{"formula": "ZrSiO4", "sg": "I41/amd", "case": "Al on Si's site next to Y on Zr's site, charge -1, spin 1/2, about Cs symmetry, nucleus: O with 1 Al at 1.80 Å, 1 Zr at 2.28 Å and 1 Y at 2.30 Å, with the most spin", "xc": "DD-PBE0 on HSE06 geometries", "Fermi contact hyperfine coupling a_iso of ¹⁷O [MHz]": -44.2, "electron–nuclear dipolar coupling constant T for ¹⁷O (A∥ = A_iso + 2T) [MHz]": -129, "quadrupolar coupling constant χ of oxygen-17 [MHz]": -15.5, "integrated spin magnetization in the atom's Voronoi volume [electrons]": 0.875}
{"formula": "monoclinic HfO2", "case": "Lu-Nb pair (LuHf–NbHf), charge -1, spin 1/2, about C1 symmetry, nucleus: O with 1 Nb at 2.02 Å and 2 Hf at 2.07 to 2.12 Å, 2.02 Å from the atom with the most spin", "xc": "PBEsol on HSE06 geometries", "Fermi contact hyperfine coupling a_iso of ¹⁷O [MHz]": 4.00, "electron–nuclear dipolar coupling constant T for ¹⁷O (A∥ = A_iso + 2T) [MHz]": -3.47, "integrated spin magnetization in the atom's Voronoi volume [electrons]": 0.033}
{"formula": "beta-Ga2O3", "case": "Be dopant on a Ga site (BeGa), charge 0, spin 1/2, on the Ga site with 4 O at a mean 1.84 Å, about Cs symmetry, nucleus: O with 1 Be at 1.60 Å and 2 Ga at 1.83 to 1.94 Å, 2.69 Å from the atom with the most spin, mean of 2 alike", "xc": "hybrid DFT (HSE06)", "Fermi contact hyperfine coupling a_iso of ¹⁷O [MHz]": -2.96, "electron–nuclear dipolar coupling constant T for ¹⁷O (A∥ = A_iso + 2T) [MHz]": -3.99, "quadrupolar coupling constant χ of oxygen-17 [MHz]": 5.60, "EFG asymmetry (Vxx − Vyy)/Vzz": 0.42, "integrated spin magnetization in the atom's Voronoi volume [electrons]": 0.021, "integrated s spin density inside the atomic PAW sphere [electrons]": 0.001}
{"formula": "B4 ZnO", "case": "Rh dopant on a Zn site (RhZn), charge +1, spin 1, about C3v symmetry, nucleus: O with 3 Zn at 1.97 to 2.01 Å and 1 Rh at 2.04 Å, 2.04 Å from the atom with the most spin, mean of 3 alike", "xc": "r2SCAN on HSE06 geometries", "remark": "in a test radical the isotropic part was over 25% off the all-electron value", "Fermi contact hyperfine coupling a_iso of ¹⁷O [MHz]": -33.3, "electron–nuclear dipolar coupling constant T for ¹⁷O (A∥ = A_iso + 2T) [MHz]": -7.18}
{"formula": "rutile GeO2", "case": "Cu dopant on a Ge site (CuGe), charge -2, spin 1/2, about C2h symmetry, nucleus: O with 2 Ge at 1.82 to 1.83 Å and 1 Cu at 1.95 Å, 1.95 Å from the atom with the most spin, mean of 2 alike", "xc": "PBEsol on HSE06 geometries", "Fermi contact hyperfine coupling a_iso of ¹⁷O [MHz]": -56.3, "electron–nuclear dipolar coupling constant T for ¹⁷O (A∥ = A_iso + 2T) [MHz]": -15.6, "quadrupolar coupling constant χ of oxygen-17 [MHz]": 7.62, "integrated spin magnetization in the atom's Voronoi volume [electrons]": 0.092}
{"formula": "C-type Y2O3", "case": "H-H pair (H_i–H_i), charge +1, spin 1/2, about C1 symmetry, nucleus: O with 4 Y at 2.21 to 2.33 Å, 2.55 Å from the atom with the most spin", "xc": "hybrid DFT (HSE06)", "remark": "this charge is never the stable one", "Fermi contact hyperfine coupling a_iso of ¹⁷O [MHz]": -11.7, "electron–nuclear dipolar coupling constant T for ¹⁷O (A∥ = A_iso + 2T) [MHz]": -8.65, "quadrupolar coupling constant χ of oxygen-17 [MHz]": -0.81, "EFG asymmetry (Vxx − Vyy)/Vzz": 0.76, "integrated spin magnetization in the atom's Voronoi volume [electrons]": 0.049, "integrated s spin density inside the atomic PAW sphere [electrons]": 0.002}
{"formula": "corundum (Al2O3)", "case": "Ge-Si pair (GeAl–SiAl), charge +1, spin 1/2, about C1 symmetry, nucleus: O with 3 Al at 1.85 to 1.97 Å and 1 Ge at 1.94 Å, 1.94 Å from the atom with the most spin", "xc": "PBEsol on HSE06 geometries", "remark": "this charge is never the stable one", "Fermi contact hyperfine coupling a_iso of ¹⁷O [MHz]": -123, "electron–nuclear dipolar coupling constant T for ¹⁷O (A∥ = A_iso + 2T) [MHz]": -18.5, "integrated spin magnetization in the atom's Voronoi volume [electrons]": 0.116}
{"formula": "HfSiO4", "sg": "I41/amd", "case": "Ti on Hf's site next to Y on Hf's site, charge 0, spin 1/2, about C1 symmetry, nucleus: O with 1 Si at 1.67 Å, 1 Ti at 2.18 Å and 1 Y at 2.33 Å, with the most spin", "xc": "r2SCAN on HSE06 geometries", "remark": "in a test radical the isotropic part was over 25% off the all-electron value", "Fermi contact hyperfine coupling a_iso of ¹⁷O [MHz]": -86.5, "electron–nuclear dipolar coupling constant T for ¹⁷O (A∥ = A_iso + 2T) [MHz]": -75.6}
{"formula": "α-quartz SiO2", "sg": "P3221", "case": "S on O's site next to interstitial Cu, charge 0, spin 1/2, about C1 symmetry, nucleus: O with 2 Si at 1.64 Å and 1 Cu at 2.15 Å, 2.15 Å from the atom with the most spin", "xc": "hybrid DFT (HSE06)", "remark": "this charge is never the stable one", "Fermi contact hyperfine coupling a_iso of ¹⁷O [MHz]": -10.6, "electron–nuclear dipolar coupling constant T for ¹⁷O (A∥ = A_iso + 2T) [MHz]": -1.44, "quadrupolar coupling constant χ of oxygen-17 [MHz]": -4.82, "EFG asymmetry (Vxx − Vyy)/Vzz": 0.78, "integrated spin magnetization in the atom's Voronoi volume [electrons]": 0.013, "integrated s spin density inside the atomic PAW sphere [electrons]": 0.001}
{"formula": "rutile TiO2", "case": "Mo dopant on a Ti site (MoTi), charge 0, spin 1, about C2h symmetry, nucleus: O with 2 Ti at 1.96 to 2.00 Å and 1 Mo at 1.97 Å, 1.97 Å from the atom with the most spin, mean of 2 alike", "xc": "DD-PBE0 on HSE06 geometries", "Fermi contact hyperfine coupling a_iso of ¹⁷O [MHz]": 2.14, "electron–nuclear dipolar coupling constant T for ¹⁷O (A∥ = A_iso + 2T) [MHz]": -3.44, "quadrupolar coupling constant χ of oxygen-17 [MHz]": -1.19, "integrated spin magnetization in the atom's Voronoi volume [electrons]": 0.033}
{"formula": "2H-AlN", "case": "O-O pair (ON–ON), charge -1, spin 1/2, about C1 symmetry, nucleus: O with 3 Al at 1.79 to 1.85 Å, part of the defect, 3.8 Å from the atom with the most spin", "xc": "r2SCAN on HSE06 geometries", "remark": "this charge is never the stable one; rough, as it's sensitive to the k-mesh; in a test radical the isotropic part was over 25% off the all-electron value", "Fermi contact hyperfine coupling a_iso of ¹⁷O [MHz]": -6.13, "electron–nuclear dipolar coupling constant T for ¹⁷O (A∥ = A_iso + 2T) [MHz]": -0.15}
{"formula": "periclase (MgO)", "case": "N-Na pair (NO–NaMg), charge 0, spin 1, about C2v symmetry, nucleus: O with 6 Mg at 2.09 to 2.15 Å, 2.92 Å from the atom with the most spin, mean of 2 alike", "xc": "PBEsol on HSE06 geometries", "Fermi contact hyperfine coupling a_iso of ¹⁷O [MHz]": -2.60, "electron–nuclear dipolar coupling constant T for ¹⁷O (A∥ = A_iso + 2T) [MHz]": -5.59, "quadrupolar coupling constant χ of oxygen-17 [MHz]": -1.18, "integrated spin magnetization in the atom's Voronoi volume [electrons]": 0.067}